Relaxed structures from a DFT study of SiH2I adsorbed on Si-terminated C54-TiSi2(111) precovered with 4.4 CH3CH(CH3)O per nm²

They can include metastable forms and reference structures, such as a clean host or a free molecule. Learned potentials proposed many of the starting structures, and made any amorphous part.

A slab (C18H44IO6Si49Ti24), relaxed in rev-vdW-DF2 with the first 30 atoms held:
142
Lattice="11.8869 0 0 -3.2621 11.4608 0 0 0 25" pbc="T T F"
Si 0.07 2.651 6
Si 6.014 2.651 6
Si 2.945 6.471 6
Si 8.889 6.471 6
Si -0.123 10.292 6
Si 5.82 10.292 6
Si 3.042 1.896 6.934
Si 8.986 1.896 6.934
Si -0.026 5.716 6.934
Si 5.917 5.716 6.934
Si 2.849 9.536 6.934
Si 8.792 9.536 6.934
Ti 5.072 0.384 7.256
Ti 11.016 0.384 7.256
Ti 2.004 4.204 7.256
Ti 7.947 4.204 7.256
Ti -1.065 8.024 7.256
Ti 4.879 8.024 7.256
Ti -0.968 3.448 8.19
Ti 4.975 3.448 8.19
Ti 1.907 7.269 8.19
Ti 7.85 7.269 8.19
Ti -1.162 11.089 8.19
Ti 4.782 11.089 8.19
Si 1.062 1.936 8.512
Si 7.005 1.936 8.512
Si 3.937 5.757 8.512
Si 9.88 5.757 8.512
Si 0.868 9.577 8.512
Si 6.812 9.577 8.512
Si 9.925 1.196 9.438
Si 6.851 5.029 9.447
Si -2.099 8.853 9.446
Si 3.974 1.198 9.451
Si 0.926 5.017 9.457
Si 3.813 8.845 9.46
Si 2.929 3.456 9.697
Si 8.873 3.455 9.721
Si -0.126 7.264 9.708
Si 5.798 7.277 9.731
Si 2.725 11.086 9.734
Si 8.666 11.081 9.743
Si -0.075 2.701 10.545
Si 8.766 6.47 10.492
Si 5.909 2.723 10.559
Si 2.823 6.517 10.606
Si 5.744 10.339 10.677
Si -0.228 10.371 10.661
Ti 1.934 1.222 11.125
Ti 7.908 1.195 11.073
Ti -1.057 4.998 11.127
Ti 4.852 4.988 11.116
Ti 1.788 8.811 11.077
Ti 7.781 8.781 11.05
Ti 1.92 4.21 11.872
Ti 7.871 4.222 11.95
Ti 4.773 8.031 11.932
Ti -1.09 8.074 11.871
Ti 4.919 0.324 11.987
Ti 10.856 0.341 12.008
Si 3.929 2.711 12.117
Si 3.753 10.323 12.14
Si 9.879 2.71 12.183
Si 6.718 6.514 12.214
Si -2.189 10.328 12.176
Si 0.952 6.518 12.275
Si 9.08 6.509 12.801
Si 6.265 2.295 12.945
Si 0.243 2.538 13.047
Si 3.317 6.208 13.193
Si 6.418 9.378 13.407
Si 0.273 9.482 13.469
O 6.592 11.102 13.692
O 0.631 11.155 13.719
H 8.194 4.419 13.898
H -1.264 4.969 14.306
H 3.273 1.49 14.417
Si 6.827 3.915 14.486
H 9.191 1.345 14.601
H 2.846 3.433 14.558
O 0.453 2.888 14.685
H 4.062 11.169 14.722
H -1.88 11.315 14.724
H 5.944 5.065 14.815
O 3.689 5.955 14.824
O 7.247 8.982 14.793
C 9.402 0.311 14.933
C 3.45 0.51 14.881
H 7.496 6.923 14.874
H 3.064 8.992 14.903
O 0.44 8.986 15.038
H 1.371 7.156 15.148
C -0.85 4.862 15.317
H 5.504 0.939 15.438
H 0.049 5.491 15.379
C 2.153 0.017 15.493
H 10.433 2.826 15.501
H 4.355 3.416 15.523
C 3.285 3.67 15.536
H -2.255 8.081 15.467
C 4.872 11.142 15.464
H 11.433 0.721 15.555
C -0.526 3.412 15.617
C 7.48 7.798 15.557
C 1.296 8.083 15.746
H 5.045 10.101 15.77
C 4.566 0.597 15.899
C 3.098 5.133 15.854
H 2.017 5.357 15.888
C 2.674 8.699 15.89
C 10.508 0.305 15.969
H 10.292 5.234 16.036
H 5.404 7.454 16.028
H -0.973 10.552 16.065
H 1.784 0.806 16.163
C 8.841 7.94 16.219
H 7.807 0.249 16.347
H 2.783 3.045 16.286
H 3.379 7.98 16.315
H 7.441 10.745 16.317
H 1.466 11.081 16.367
H 2.643 9.581 16.543
C 6.355 7.6 16.557
H 4.295 1.314 16.686
H 10.193 0.922 16.824
I 7.658 3.341 16.83
H 9.067 7.039 16.81
H 8.846 8.809 16.896
C -0.003 3.246 17.037
H -0.354 7.355 16.959
C 0.647 7.784 17.09
H 0.329 2.217 17.231
H 0.836 3.93 17.227
H 4.786 5.163 17.213
C 3.722 5.439 17.211
H 6.55 6.708 17.17
H 6.274 8.472 17.227
H 3.633 6.492 17.503
H 1.261 7.073 17.663
H 0.557 8.711 17.678
H -0.806 3.489 17.75
H 3.217 4.831 17.979

A slab (C18H44IO6Si49Ti24), relaxed in rev-vdW-DF2 with the first 30 atoms held:
142
Lattice="11.8869 0 0 -3.2621 11.4608 0 0 0 25" pbc="T T F"
Si 0.07 2.651 6
Si 6.014 2.651 6
Si 2.945 6.471 6
Si 8.889 6.471 6
Si -0.123 10.292 6
Si 5.82 10.292 6
Si 3.042 1.896 6.934
Si 8.986 1.896 6.934
Si -0.026 5.716 6.934
Si 5.917 5.716 6.934
Si 2.849 9.536 6.934
Si 8.792 9.536 6.934
Ti 5.072 0.384 7.256
Ti 11.016 0.384 7.256
Ti 2.004 4.204 7.256
Ti 7.947 4.204 7.256
Ti -1.065 8.024 7.256
Ti 4.879 8.024 7.256
Ti -0.968 3.448 8.19
Ti 4.975 3.448 8.19
Ti 1.907 7.269 8.19
Ti 7.85 7.269 8.19
Ti -1.162 11.089 8.19
Ti 4.782 11.089 8.19
Si 1.062 1.936 8.512
Si 7.005 1.936 8.512
Si 3.937 5.757 8.512
Si 9.88 5.757 8.512
Si 0.868 9.577 8.512
Si 6.812 9.577 8.512
Si 3.989 1.199 9.44
Si 9.928 1.197 9.431
Si 3.819 8.832 9.446
Si -2.114 8.851 9.435
Si 0.926 5.034 9.451
Si 6.844 5.021 9.457
Si 8.863 3.45 9.716
Si 2.923 3.46 9.725
Si -0.134 7.28 9.704
Si 5.802 7.28 9.736
Si 2.726 11.076 9.724
Si 8.661 11.081 9.713
Si 5.879 2.714 10.537
Si 8.742 6.481 10.508
Si -0.032 2.751 10.561
Si 2.836 6.49 10.606
Si -0.193 10.339 10.702
Si 5.732 10.331 10.68
Ti 1.959 1.181 11.046
Ti 1.82 8.779 11.031
Ti 7.907 1.19 11.054
Ti -1.094 5.029 11.077
Ti 7.768 8.791 11.056
Ti 4.848 4.976 11.164
Ti 4.754 8.012 11.935
Ti -1.077 8.078 11.897
Ti 4.942 0.305 11.951
Ti 10.863 0.32 11.966
Ti 1.893 4.206 11.96
Ti 7.884 4.227 11.966
Si 9.898 2.722 12.127
Si -2.199 10.341 12.142
Si 3.781 10.318 12.147
Si 3.916 2.657 12.158
Si 6.734 6.527 12.235
Si 0.946 6.553 12.25
Si 9.094 6.52 12.832
Si 0.391 2.204 12.881
Si 6.283 2.286 12.881
Si 3.262 6.236 13.199
Si 6.352 9.39 13.431
Si -0.26 9.607 13.724
O 6.662 11.102 13.666
O 1.04 3.462 13.845
O 0.914 10.868 13.805
H 8.045 4.457 13.984
H 10.487 4.63 14.442
H 9.509 1.459 14.49
Si 6.718 3.828 14.513
H 5.511 0.668 14.653
H 7.46 0.355 14.796
H 3.296 1.71 14.811
H 5.739 4.902 14.82
O 3.286 5.673 14.802
C 9.607 0.426 14.869
O 6.977 8.939 14.928
C 4.674 0.069 15.046
H 0.971 5.122 15.005
C 0.601 4.094 15.103
H 5.761 7.294 15.204
H 11.706 0.59 15.342
H 10.577 3.075 15.316
C -0.903 4.095 15.263
O -0.644 9.631 15.329
H 8.251 6.67 15.387
H 4.948 10.346 15.446
C 5.015 11.437 15.424
H 9.341 8.837 15.514
H 2.626 9.809 15.538
C 3.647 1.029 15.601
H -0.827 6.987 15.613
H 1.541 7.5 15.601
H 4.022 7.366 15.72
C 6.488 7.889 15.784
C 10.758 0.351 15.851
H 2.788 0.501 16.031
C 3.412 6.489 15.982
C 1.984 10.544 16.048
H 2.391 3.415 16.091
C -1.628 8.936 16.117
C 1.307 3.388 16.243
H -1.16 4.598 16.208
C 7.613 6.981 16.229
H 0.978 2.34 16.314
H 7.577 10.805 16.271
H 8.14 0.352 16.445
H 4.123 1.64 16.387
C 2.061 7.004 16.432
C -1.074 7.577 16.508
H 1.202 10.015 16.601
H 10.597 1.076 16.664
H 7.201 6.081 16.704
H 5.105 5.379 16.812
H 1.429 6.19 16.812
H 4.871 8.976 16.834
H 2.605 11.107 16.762
I 7.484 3.179 16.87
H 8.23 7.49 16.978
C 5.844 8.508 17.029
C 4.082 5.672 17.078
H -1.785 7.004 17.114
H -0.168 7.721 17.107
H -2.202 10.805 17.079
H 1.067 3.884 17.196
H 2.191 7.739 17.243
H 3.508 4.754 17.264
H 6.517 9.274 17.441
C -1.894 9.788 17.353
H 5.701 7.738 17.798
H 4.112 6.242 18.017
H 9.195 9.339 17.965
H -0.985 9.853 17.971

A slab (C18H42O6Si48Ti24), relaxed in rev-vdW-DF2 with the first 30 atoms held:
138
Lattice="11.8869 0 0 -3.2621 11.4608 0 0 0 25" pbc="T T F"
Si 0.07 2.651 6
Si 6.014 2.651 6
Si 2.945 6.471 6
Si 8.889 6.471 6
Si -0.123 10.292 6
Si 5.82 10.292 6
Si 3.042 1.896 6.934
Si 8.986 1.896 6.934
Si -0.026 5.716 6.934
Si 5.917 5.716 6.934
Si 2.849 9.536 6.934
Si 8.792 9.536 6.934
Ti 5.072 0.384 7.256
Ti 11.016 0.384 7.256
Ti 2.004 4.204 7.256
Ti 7.947 4.204 7.256
Ti -1.065 8.024 7.256
Ti 4.879 8.024 7.256
Ti -0.968 3.448 8.19
Ti 4.975 3.448 8.19
Ti 1.907 7.269 8.19
Ti 7.85 7.269 8.19
Ti -1.162 11.089 8.19
Ti 4.782 11.089 8.19
Si 1.062 1.936 8.512
Si 7.005 1.936 8.512
Si 3.937 5.757 8.512
Si 9.88 5.757 8.512
Si 0.868 9.577 8.512
Si 6.812 9.577 8.512
Si 9.927 1.192 9.44
Si 3.981 1.206 9.456
Si 0.921 5.02 9.455
Si 6.871 5.022 9.451
Si 3.823 8.845 9.454
Si -2.103 8.853 9.458
Si 2.92 3.46 9.699
Si 8.871 3.452 9.707
Si -0.131 7.271 9.726
Si 5.801 7.269 9.726
Si 2.727 11.08 9.728
Si 8.663 11.081 9.745
Si -0.091 2.694 10.543
Si 5.898 2.702 10.52
Si 8.774 6.478 10.507
Si 2.824 6.511 10.599
Si 5.745 10.34 10.686
Si -0.215 10.378 10.665
Ti 1.925 1.224 11.119
Ti 7.908 1.19 11.054
Ti -1.057 4.995 11.129
Ti 4.869 4.992 11.114
Ti 1.806 8.815 11.061
Ti 7.779 8.774 11.076
Ti 1.893 4.222 11.875
Ti 7.838 4.233 11.883
Ti 4.768 8.044 11.914
Ti -1.089 8.077 11.92
Ti 10.845 0.339 12.005
Ti 4.938 0.364 11.972
Si 3.877 2.723 12.115
Si 9.849 2.725 12.2
Si 6.704 6.504 12.249
Si -2.19 10.337 12.168
Si 3.748 10.338 12.156
Si 0.942 6.533 12.283
Si 9.053 6.465 12.836
Si 6.212 2.55 12.864
Si 0.224 2.539 13.048
Si 3.304 6.253 13.178
Si 0.422 9.497 13.435
Si 6.296 9.333 13.502
O 6.64 11.042 13.728
O 0.658 11.212 13.661
H 3.281 1.523 14.41
H -1.297 4.837 14.4
H 7.363 0.1 14.603
H 9.44 1.381 14.563
H 2.727 3.532 14.62
O 0.435 2.747 14.717
C 3.523 0.543 14.847
O 3.717 6.077 14.807
H -1.781 11.278 14.773
C 9.49 0.341 14.931
O 1.035 9.157 14.942
O 6.934 8.854 14.968
H 4.436 3.526 15.162
H 8.318 6.562 15.235
H 1.183 7.115 15.207
H 5.526 1.219 15.322
C -0.805 4.744 15.378
H 0.112 5.349 15.356
H 5.851 7.123 15.386
C 4.843 11.403 15.398
C 3.4 3.754 15.459
C -0.984 11.455 15.51
H 11.509 0.621 15.633
H 10.47 2.721 15.651
C -0.478 3.3 15.689
H -1.184 7.843 15.682
H 4.794 10.355 15.719
C 4.702 0.663 15.793
C 0.977 8.023 15.806
C 3.298 5.202 15.87
C 6.614 7.766 15.861
C 10.56 0.215 15.999
H 10.401 5.15 16.142
H 2.246 5.442 16.117
H -0.787 10.528 16.058
H 1.798 11.127 16.081
H 1.912 0.754 16.216
C 7.87 6.963 16.156
H 7.829 0.575 16.256
H 3.113 3.099 16.295
H 3.052 8.26 16.349
H 7.445 10.627 16.271
C -0.398 7.91 16.449
H 4.397 1.209 16.699
H 8.616 7.596 16.66
H 7.63 6.112 16.813
C 2.071 8.217 16.843
H 10.257 0.781 16.894
H 5.213 5.178 16.868
H 5.106 8.853 17.03
C 0.141 3.155 17.074
C 4.17 5.453 17.092
H -0.449 7.013 17.083
H -0.597 8.784 17.088
H 1.03 3.796 17.166
C 6.074 8.353 17.165
H 0.436 2.117 17.28
H 4.139 6.499 17.406
H 1.902 9.156 17.392
H 2.071 7.391 17.569
H 6.789 9.083 17.572
H -0.586 3.465 17.84
H 3.823 4.827 17.929
H 5.947 7.559 17.913
